| compound | symmetry | system | theory | result |
|---|---|---|---|---|
| SnGeSi2O8 | Cmm2, #35 | -3% biaxial strain in the (001) plane, other dimensions held | r²SCAN | nearest-neighbor distance averaged over all atoms 1.787 Å; shortest bond length from O to its first coordination sphere 1.746 Å; longest O bond length in the first coordination shell 2.166 Å |
| SnSi2 | C2/m | on the lattice of GeSi2 | AM05 | mean density of states in a window of roughly ±0.4 eV centred on EF 0.131 states/eV per atom |